- organosilica glass (SiCOH) with Si:CH3 = 3:2 (model composition Si27C18O45H54), one HF molecule, bottleneck of one cell, centre to nearest atom in the undisturbed glass: 1.93 Å, closest contact: H–H 2.10 Å, transition state: r2SCAN+rVV10 (remark: the glass is a bond-switching model; the gas only turns or shifts at the saddle) Bader charge of the molecule -0.02 e, bond length in the molecule 0.935 Å, largest displacement of an atom of the glass 1.92 Å, strain energy of the glass 0.06 eV
- ScRh3Si7 (R-3c), r2SCAN-relaxed structure: PBEsol + Boltzmann transport with a constant mean free path (remark: not checked against measurements) transverse orbital magnetoresistance Δρ/ρ (averaged over three axes, with field times mean free path at 100 T nm) 1.2 %, transverse orbital magnetoresistance Δρ/ρ (averaged over three axes, with field times mean free path at 1000 T nm) 59 %, longitudinal orbital magnetoresistance Δρ/ρ (averaged over three axes, with field times mean free path at 100 T nm) 0.54 %, longitudinal orbital magnetoresistance Δρ/ρ (averaged over three axes, with field times mean free path at 1000 T nm) 17 %
- Ir(100): DFT (PBEsol) work function 5.68 eV
- freestanding corundum-type Al2O3 (α phase, R-3c) nanosheet with (01-12) faces and a thickness of 8 cation layers, 4.8 x 4.8 x 13.0 Å reference cell for hkl, uncovered surfaces: one-shot HSE06 on r2SCAN+rVV10 orbitals and geometries (remark: not checked against measurements; the k-mesh can miss a band edge) ionisation energy (mean of both faces) 7.48 eV, electron affinity (mean of both faces) 1.62 eV, theoretical band gap (counting any surface states) 5.85 eV